Compound	Space group	Method	Remark	Result
LuCuSi	P6_3/mmc	r2SCAN	-	interband imaginary permittivity ε″ at 3 eV 7.1; interband imaginary permittivity ε″ at 5 eV 11
Nb3V	Fm-3m	r2SCAN	-	4d-projected local density of states at the Fermi level per eV per niobium atom 0.73; 3d-projected local density of states at the Fermi level per eV per vanadium atom 0.87
Cu2Sb3	R-3c	r2SCAN	-	abs(C_Q) for Sb 172 MHz; highest-frequency Sb NQR line 46.3 MHz
CaIrSn2	Cmcm	r2SCAN	-	interband imaginary permittivity ε″ at 3 eV 13; interband imaginary permittivity ε″ at 5 eV 8.6
Sc3Mg3Pt2Au	P-62m	r2SCAN	-	shear modulus 13.3 GPa; Young's modulus E 38.2 GPa; Poisson's ratio 0.43; density 7.62 g/cm3; bulk modulus −V(∂P/∂V) 97.2 GPa; A_U 5.0
Na4FeSbO6	C2	r2SCAN+U	-	E_above_hull 0.0 meV/atom; density 4.43 g/cm3; formation energy with SOC -1.881 eV per atom
diaspore (aluminum oxyhydroxide)	-	r2SCAN	-	m_h* along a 1.8 m₀; hole mass parallel to the c-axis 2.9 m₀; effective mass of holes in the b direction 5.2 m₀
Nb2Pd8Ge	Immm	r2SCAN	-	4d-projected electron count per Nb site in the occupied bands 4.0; centroid of the occupied Nb 4d PDOS (E_F = 0) -3.09 eV; 4d-projected electron count per Pd site in the occupied bands 9.2; centroid of the occupied Pd 4d PDOS (E_F = 0) -3.61 eV; 4s-projected electron count per Ge site in the occupied bands 1.4; centroid of the occupied Ge 4s PDOS (E_F = 0) -9.93 eV
AuBiAs	P3m1	r2SCAN	-	450 nm reflectance 84 %; 550 nm reflectance 86 %; 633 nm reflectance 86 %; 650 nm reflectance 86 %
SrCaPd2Ga2	P-3m1	r2SCAN	-	interband imaginary permittivity ε″ at 0.5 eV 52; interband imaginary permittivity ε″ at 0.75 eV 23; interband imaginary permittivity ε″ at 1 eV 14; interband imaginary permittivity ε″ at 1.25 eV 24; interband imaginary permittivity ε″ at 1.5 eV 16; interband imaginary permittivity ε″ at 2 eV 5.1
KNa2PuI6	R3	r2SCAN+U	-	nearest-neighbour Pu–I distance 3.13 Å; nearest-neighbour Na–I distance 3.18 Å; nearest-neighbour K–I distance 3.44 Å
Ti2Co5ZnB2	P4/mbm	r2SCAN	-	magnetization M 0.00 Bohr magnetons per atom
Zr5CrSb2	I4/mcm	r2SCAN+SOC	-	μ_orb of Cr (spins ∥ c) -0.045 μB; μ_orb of Cr (spins ∥ a) -0.036 μB
SrIrGa4	Pmma	r2SCAN	-	average interband contribution to Im(ε) in the 800–2500 nm range 16
Na2PtRh2O6	C2/m	HSE06	-	calculated band gap 3.01 eV
Mg2CdSeS2	Cmc2_1	r2SCAN+rVV10	-	splitting of the top two valence bands 0.00 eV
Sc3Rh2Au	P4/mmm	r2SCAN	-	average Bader volume per Sc atom 10.4 Å3; average Bader volume per Rh atom 23.9 Å3; average Bader volume per Au atom 26.1 Å3
CaZrPt	P4/nmm	r2SCAN	-	ρλ along the worst axis 54.7 ×10⁻¹⁶ Ω m²
Mo3O4(PO4)3	P-1	r2SCAN+U	-	volume 13.7 Å³/atom
Cu8Zn2Al	Immm	r2SCAN	-	Re(ε) at 633 nm -16; imaginary permittivity ε″ at 633 nm 4.9
KInBrCl	P4mm	r2SCAN+rVV10	-	splitting of the top two valence bands 2.89 eV
ScPd2Ga3	P6/mmm	r2SCAN	metallic, and in good metals electrons carry most of the heat	bulk/shear modulus ratio 2.15; longitudinal speed of sound 5.17 km/s; S-wave velocity V_S 2.77 km/s; mean sound velocity v_m 3.09 km/s; Debye temperature T_D 362 K; minimum lattice contribution to the thermal conductivity 0.92 W m⁻¹ K⁻¹
Y2Te3	C2/c	HSE06	-	calculated band gap 1.14 eV
Pd9ZnBi2	P4/mmm	r2SCAN	-	6p-projected electron count per Bi site in the occupied bands 2.9; centroid of the occupied Bi 6p PDOS (E_F = 0) -4.58 eV
In7GaBi2	C2/c	r2SCAN+rVV10	-	abs(C_Q) for Bi 147 MHz; highest-frequency Bi NQR line 23.0 MHz
Sc7Pd2Te2	Imm2	r2SCAN	-	ρλ along the worst axis 139 ×10⁻¹⁶ Ω m²; transport spin polarization P_t 15 %
Na2CaRuCl8	P2/m	r2SCAN+rVV10	-	calculated E_g^dir 0.69 eV
Cs2KTaPo4	I-42m	r2SCAN shifted to the HSE06 gap+SOC	-	calculated absorption edge offset above E_g 0.04 eV; threshold energy for direct absorption of 10 per micrometer 2.04 eV; α_dir(589 nm) 12 per μm; ideal solar conversion efficiency of a 0.5 micron thick PV cell without phonon-assisted absorption 32.0 %
NaAu(IO3)4	P1	r2SCAN	-	elastic modulus c44 21.9 GPa; elastic modulus c55 11.6 GPa; elastic modulus c66 10.0 GPa; elastic modulus c14 4.8 GPa; elastic modulus c15 -0.8 GPa; elastic modulus c16 0.3 GPa
ZnAlON	Pca2_1	r2SCAN	-	elastic modulus c44 68.0 GPa; elastic modulus c55 78.1 GPa; elastic modulus c66 72.7 GPa
Ba2ZnAsP	Pmmn	r2SCAN+rVV10	-	m*_DOS (electrons) 0.98 m₀; effective density of states in the conduction band at 300 K 2.4e+19 cm^-3; E_CB2 − E_CB1 0.00 eV; hole effective mass m_h* 0.38 m₀; m_h* (DOS) 0.96 m₀; effective valence band density of states (300 K) 2.3e+19 cm^-3
AsTe5	Cmmm	r2SCAN+rVV10	-	average Bader charge of As 0.15 e; average Bader charge of Te -0.03 e